| formula | space group | system | functional | remark | result |
|---|---|---|---|---|---|
| adsorbate-free W(110) | - | surface W atom (bonded to 10 W, and to Al of the adsorbate; level with the adsorbate-free surface's top heavy atom; one of 2 alike) beside the adsorbed product of the step AlHMe2 → AlMe2* + H*, adsorbed at a surface density of 0.88 × 10¹⁴ per cm² | r²SCAN on r²SCAN+rVV10 geometries | the product may have lower forms | net Bader charge of the tungsten atom in the ground state -0.41 e; net Bader charge of the core-ionized tungsten atom, core-hole charge included -1.03 e; max–min spread in initial-state W 4f7/2 chemical shifts among like atoms 0.14 eV |
| 2H-tungsten disulphide | - | vacancy-tantalum pair (Va_S–Ta_W), 2H polytype, experimental lattice constants, charge state -1 | r2SCAN meta-GGA | - | average partial charge from Bader analysis of 2 tungsten atoms 2.5 Å away from the defect center 1.08 e; average partial charge from Bader analysis of 2 sulfur atoms 2.5 Å away from the defect center -0.77 e; atoms-in-molecules (AIM) charge of one sulfur atom 2.6 Å from the defect's center -0.76 e; average partial charge from Bader analysis of 2 sulfur atoms 3.3 Å away from the defect center -0.72 e; average partial charge from Bader analysis of 2 tungsten atoms 3.4 Å away from the defect center 1.32 e; average partial charge from Bader analysis of 2 sulfur atoms 3.4 Å away from the defect center -0.74 e |
| HZO (HfZrO4) | #7 | tungsten-lanthanum pair (W_Hf–La_Zr), polar orthorhombic phase, Hf and Zr in alternate (001) planes, charge +1, atom: W with 7 O at 1.84 to 2.28 Å, part of the defect | r2SCAN meta-GGA | - | net Bader charge on W in the ground state 3.04 e |
| monoclinic HfO2 | P21/c | C on O's site next to W on Hf's site, charge +2, on the O site with 3 Hf at 2.04 to 2.14 Å, atom: W with 1 C at 1.88 Å and 6 O at 1.99 to 2.14 Å, part of the defect | r2SCAN meta-GGA | - | net Bader charge on W in the ground state 2.52 e |
| extra W atom in organosilicate glass (SiCOH) with one methyl group to each Si | - | net charge 0, mean of the cells | r2SCAN meta-GGA | the glass is a bond-switching model; a saddle is unconfirmed; an electronic state is unsure | Bader charge of W at the migration saddle point 1.39 e; net spin moment at the transition state of migration 0.7 μ_B; nearest-neighbor distance of W at the transition state of migration 1.65 Å; E_strain of the glass (transition state of migration) 13.44 eV |
| adsorbate-free Cu(111) | - | W atom (bonded to 5 Cl, and to 3 Cu of the surface) of intact adsorbed WCl5, adsorbed at a surface density of 1.14 × 10¹⁴ per cm² | r²SCAN on r²SCAN+rVV10 geometries | may be in another magnetic state | net Bader charge of the tungsten atom in the ground state 1.73 e; net Bader charge of the core-ionized tungsten atom, core-hole charge included 1.35 e; ground-state local spin moment of W 0.10 μ_B; local spin moment of W in the presence of the core hole 1.91 μ_B; increase in the adsorbate's Bader electron population with the core hole (an overestimate of the charge transfer) 1.16 |